DFT results

Compound; System; Functional; Remark; Result
amorphous multicomponent oxide with In, Ga and Zn cations in a mole ratio of 3:2:1; "O atom (bonded to 2 In and 1 Ga; 3.08 Å from the defect) at an O vacancy holding one H (charge -1; as H on metal; the missing O was bonded to 4 In; nearest metals In at 1.9 Å, In at 2.1 Å, In at 2.4 Å, In at 2.9 Å and Ga at 3.5 Å)"; HSE06 on r2SCAN geometries; "such values missed their lab check; a learned potential made the glass; it may ionize in a larger cell; metals trap two of the electrons, and in HSE06 such forms are almost never as stable as charge +1"; oxygen-17 quadrupolar coupling C_Q 5.32 MHz
non-crystalline In-Zn oxide of metal composition In:Zn = 5:1; "O atom (bonded to 4 In; 3.10 Å from the defect) at interstitial H (charge +1; as a hydroxyl; nearest metals In at 2.7 Å, Zn at 2.7 Å, In at 2.8 Å, In at 2.9 Å and In at 3.2 Å)"; LAK on r2SCAN geometries; "such values missed their lab check; a learned potential made the glass; includes a lasting rearrangement of the glass"; oxygen-17 quadrupolar coupling C_Q -1.31 MHz
amorphous multicomponent oxide with In, Ga and Zn cations in a mole ratio of 3:1:1; O atom (bonded to 2 In, 1 Ga and 1 Zn at 1.97 to 2.35 Å), pristine structure from quench run 6; LAK on r2SCAN geometries; "such values missed their lab check; a learned potential made the glass"; oxygen-17 quadrupolar coupling C_Q -3.95 MHz
non-crystalline In-Zn oxide of metal composition In:Zn = 2:1; "O atom (bonded to 3 In; 3.56 Å from the defect) at an O vacancy (charge +2; the missing O was bonded to 1 In and 3 Zn; nearest metals Zn at 1.8 Å, Zn at 2.0 Å, In at 2.7 Å, Zn at 2.7 Å and In at 3.3 Å)"; LAK on r2SCAN geometries; "such values missed their lab check; a learned potential made the glass"; oxygen-17 quadrupolar coupling C_Q 4.01 MHz
amorphous Ga-Zn oxide (Ga:Zn = 5:1); "O atom (bonded to 3 Ga; 3.42 Å from the defect) at an O vacancy holding one H (charge -1; as H on metal; the missing O was bonded to 3 Ga and 1 Zn; nearest metals Ga at 1.6 Å, Ga at 1.7 Å, Ga at 2.3 Å, Zn at 2.6 Å and Ga at 3.4 Å)"; r2SCAN; "such values missed their lab check; a learned potential made the glass; metals trap two of the electrons"; "oxygen-17 quadrupolar coupling C_Q 5.05 MHz; quadrupolar asymmetry parameter ηQ 0.87"
non-crystalline Ga-Zn oxide of metal composition Ga:Zn = 1:1; "O atom (bonded to 2 Ga and 2 Zn; to 2 Ga and 1 Zn without the defect; 3.12 Å from the defect) at an O vacancy (charge +2; the missing O was bonded to 1 Ga and 2 Zn; nearest metals Zn at 2.5 Å, Zn at 2.5 Å, Ga at 2.8 Å, Ga at 3.1 Å and Ga at 3.4 Å)"; HSE06 on r2SCAN geometries; "such values missed their lab check; a learned potential made the glass; includes a lasting rearrangement of the glass"; oxygen-17 quadrupolar coupling C_Q -2.80 MHz
In2O3 in the amorphous phase; "O atom (bonded to 5 In; 2.77 Å from the defect) at interstitial H (charge -1; as H on metal; nearest metals In at 1.8 Å, In at 2.0 Å, In at 2.9 Å, In at 3.1 Å and In at 3.1 Å)"; r2SCAN; "such values missed their lab check; a learned potential made the glass; usually not the lowest form at this charge; includes a lasting rearrangement of the glass; the sign means little, as η is near 1"; "oxygen-17 quadrupolar coupling C_Q -1.19 MHz; quadrupolar asymmetry parameter ηQ 0.92"
amorphous In-Ga-Zn oxide (In:Ga:Zn = 10:1:1); "O atom (bonded to 4 In; 2.35 Å from the defect) at interstitial H (charge -1; as a hydroxyl; nearest metals In at 2.4 Å, In at 2.5 Å, In at 2.7 Å, In at 2.9 Å and Ga at 3.2 Å)"; HSE06 on r2SCAN geometries; "such values missed their lab check; a learned potential made the glass; it may ionize in a larger cell; metals trap two of the electrons, and in HSE06 such forms are almost never as stable as charge +1; includes a lasting rearrangement of the glass"; oxygen-17 quadrupolar coupling C_Q 1.75 MHz
non-crystalline In-Zn oxide of metal composition In:Zn = 1:2; "O atom (bonded to 2 In and 2 Zn; 2.92 Å from the defect) at an O vacancy holding one H (charge +1; as H on metal; the missing O was bonded to 1 In and 3 Zn; nearest metals Zn at 1.7 Å, In at 1.9 Å, Zn at 2.2 Å, Zn at 2.7 Å and In at 3.3 Å)"; LAK on r2SCAN geometries; "such values missed their lab check; a learned potential made the glass"; oxygen-17 quadrupolar coupling C_Q 1.62 MHz
amorphous In-Ga oxide (In:Ga = 1:5); "O atom (bonded to 1 In and 2 Ga; 3.36 Å from the defect) at interstitial H (charge -1; as a hydroxyl; nearest metals Ga at 2.3 Å, Ga at 2.8 Å, Ga at 2.8 Å, Ga at 2.8 Å and Ga at 3.2 Å)"; r2SCAN; "such values missed their lab check; a learned potential made the glass; the structure isn't a minimum in HSE06; metals trap two of the electrons, and in HSE06 such forms are almost never as stable as charge +1"; "oxygen-17 quadrupolar coupling C_Q 4.58 MHz; quadrupolar asymmetry parameter ηQ 0.47"
amorphous multicomponent oxide with In, Ga and Zn cations in a mole ratio of 4:1:1; "O atom (bonded to 2 In and 1 Ga; 3.76 Å from the defect) at interstitial H (charge +1; as a hydroxyl; nearest metals Ga at 2.7 Å, In at 2.7 Å, In at 2.8 Å, In at 2.9 Å and In at 3.0 Å)"; r2SCAN; "such values missed their lab check; a learned potential made the glass; includes a lasting rearrangement of the glass"; "oxygen-17 quadrupolar coupling C_Q 3.82 MHz; quadrupolar asymmetry parameter ηQ 0.52"
non-crystalline In-Zn oxide of metal composition In:Zn = 1:3; "O atom (bonded to 2 In and 2 Zn; 3.06 Å from the defect) at interstitial H (charge -1; as H on metal; nearest metals Zn at 1.6 Å, Zn at 1.7 Å, Zn at 2.7 Å, In at 2.9 Å and Zn at 3.2 Å)"; r2SCAN; "such values missed their lab check; a learned potential made the glass; usually not the lowest form at this charge; includes a lasting rearrangement of the glass"; "oxygen-17 quadrupolar coupling C_Q 1.33 MHz; quadrupolar asymmetry parameter ηQ 0.34"